r2SCAN run on CaFe4Si6 [I-42m, no. 121] finished: Néel temperature TN = 95 K, mean-field transition temperature TMF = 201 K, Weiss temperature = -353 K, bandwidth of spin-wave excitations = 371 meV, maximum magnon propagation speed = 95 km s⁻¹, magnon velocity (minimum) = 53 km s⁻¹
r2SCAN run on RaMnSbF [P4/nmm] finished: Néel temperature TN = 187 K, mean-field transition temperature TMF = 737 K, bandwidth of spin-wave excitations = 82 meV, maximum magnon propagation speed = 24 km s⁻¹
r2SCAN run on GdCBr [C2/m, no. 12] finished: Néel temperature TN = 62 K, mean-field transition temperature TMF = 93 K, Weiss temperature = -25 K; vs expt.: Néel temperature 30 K (magnetic susceptibility), Curie-Weiss temperature -37 K (magnetic susceptibility)
r2SCAN run on Zr3Mn2Ga [P4/mmm, no. 123] finished: Néel temperature TN = 807 K, mean-field transition temperature TMF = 985 K, Weiss temperature = 609 K, bandwidth of spin-wave excitations = 227 meV, maximum magnon propagation speed = 37 km s⁻¹, magnon velocity (minimum) = 27 km s⁻¹
r2SCAN run on Sc8MnGa2 [Immm, no. 71] finished: Néel temperature TN = 339 K, mean-field transition temperature TMF = 479 K, Weiss temperature = 245 K, bandwidth of spin-wave excitations = 108 meV, maximum magnon propagation speed = 21 km s⁻¹, magnon velocity (minimum) = 13 km s⁻¹
r2SCAN run on Sr2MnZrSe5 [Cmc2_1, no. 36] finished: Néel temperature TN = 30 K, magnon velocity (minimum) = 0.32 km s⁻¹
r2SCAN run on Ti3Pd2Pt [P4/mmm] finished: Néel temperature TN = 108 K, Weiss temperature = 231 K, maximum magnon propagation speed = 5.9 km s⁻¹
r2SCAN run on YMoO3 [Pnma, no. 62] finished: Néel temperature TN = 297 K, mean-field transition temperature TMF = 425 K, Weiss temperature = -413 K, bandwidth of spin-wave excitations = 83 meV, maximum magnon propagation speed = 33 km s⁻¹, magnon velocity (minimum) = 20 km s⁻¹